Simulation summary

Formula  Symmetry  System  Method  Remark  WF [eV]  measured
TiPdNiGa(1 1 0) surface  F-43m, No. 216  4.2 Å film  GGA-PBEsol  -  4.40  -
La3RhAl3Sn2(10-10) surface  P-62m, No. 189  19.3 Å film  rev-vdW-DF2  -  3.16  -
MgHfIr2(1 1 0) surface  Fm-3m, No. 225  4.5 Å film  MS1  doubtful  4.41  -
Ti2NbSn(1 1 0) surface  Ama2, No. 40  10.7 Å film  N12  -  3.55  -
CaSc4Zn5(1 1 0) surface  P4/mmm, No. 123  4.7 Å film  r²SCAN  -  3.51  -
Au2Ag3Zn6  C2/m  (100) surface, 18.7 Å film  GGA-PBEsol  -  4.50  -
RuSbAs(1 0 0) surface  P21/c, No. 14  10.8 Å film  HSE  -  4.62  -
Zr5Te4(1 0 1) surface  I4/m, No. 87  3.6 Å film  GGA-PBEsol  -  4.11  -
CrSi(1 1 0) surface  P4/nmm, No. 129  10.6 Å film  HISS  -  4.73  CrSi (P213): work function 3.47 eV (298 K)
MnFe3Co2(0 1 0) surface  Cmmm, No. 65  17.9 Å film  HSE  -  4.86  -
Ti3CN2(0 0 1) surface  P4/nmm, No. 129  12.7 Å film  GGA-PBEsol  -  4.09  -
HfCoGe(0 0 1) surface  Pnma, No. 62  10.7 Å film  GGA-PBEsol  -  3.82  -
Pd4AuCu(1 1 0) surface  P4/mmm, No. 123  11.7 Å film  GGA-PBEsol  -  5.28  -
Pt2Ag3(1 0 1) surface  I4/mmm, No. 139  11.0 Å film  r²SCAN  -  4.72  -
Ti4AlSb  C2/m  (110) surface, 6.8 Å film  HSE  -  3.42  -
SrPtAs(1 1 0) surface  I41md, No. 109  13.6 Å film  GGA-PBEsol  -  3.61  -